{"compound": "Na2Ga2GeO6", "space_group": "C2/m", "system": "Ga on Ge's site", "method": "HSE06", "remark": "further charges may be stable", "(0/-) charge transition level above the VBM [eV]": 0.85, "(0/-) charge transition level below the CBM [eV]": 4.30}
{"compound": "AgZn2AlSe4", "space_group": "I-42m", "system": "Li on Zn's site", "method": "r2SCAN with HSE06 band edges", "remark": "further charges may be stable", "(0/-) charge transition level above the VBM [eV]": 0.49, "(0/-) charge transition level below the CBM [eV]": 1.72}
{"compound": "monoclinic HfO₂", "space_group": "P2₁/c", "system": "F–In defect pair (F_O–In_Hf)", "method": "r2SCAN", "(0/2-) charge transition level above the VBM [eV]": 4.46}
{"compound": "CdAg₂SiSe₃S", "space_group": "Cm", "system": "S vacancy (V_S)", "method": "DD-RSH-CAM", "(2+/0) charge transition level above the VBM [eV]": 0.53, "(2+/0) charge transition level below the CBM [eV]": 1.38, "(0/-) charge transition level above the VBM [eV]": 1.62, "(0/-) charge transition level below the CBM [eV]": 0.29}
{"compound": "β-Ga2O3", "space_group": "C2/m", "system": "S on O's site next to Zn on Ga's site", "method": "r2SCAN", "(3+/+) charge transition level above the VBM [eV]": 0.79, "(+/-) charge transition level above the VBM [eV]": 1.05}
{"compound": "GaLa₃O₆", "space_group": "Cmc2₁", "system": "O self-interstitial (Oᵢ)", "method": "r2SCAN with HSE06 band edges", "remark": "further charges may be stable", "(2+/+) charge transition level above the VBM [eV]": 0.78, "(2+/+) charge transition level below the CBM [eV]": 4.70, "(+/0) charge transition level above the VBM [eV]": 0.94, "(+/0) charge transition level below the CBM [eV]": 4.54, "(0/2-) charge transition level above the VBM [eV]": 2.37, "(0/2-) charge transition level below the CBM [eV]": 3.11}
{"compound": "baddeleyite (ZrO₂)", "system": "Al–N defect pair (Al_Zr–N_O)", "method": "HSE06", "remark": "Al_Zr–N_O(+6) has rearranged away from the named sites; Al_Zr–N_O(+6) may not be converged; Al_Zr–N_O(+4) has rearranged away from the named sites", "(6+/4+) charge transition level above the VBM [eV]": 0.84, "(6+/4+) charge transition level below the CBM [eV]": 4.37}
{"compound": "Re₆Se₇I₄", "space_group": "R3c", "system": "I vacancy (V_I), site 6a at 0 0 0.14", "method": "DD-RSH-CAM", "(+/0) charge transition level above the VBM [eV]": 0.67, "(+/0) charge transition level below the CBM [eV]": 2.21, "(0/-) charge transition level above the VBM [eV]": 1.46, "(0/-) charge transition level below the CBM [eV]": 1.42}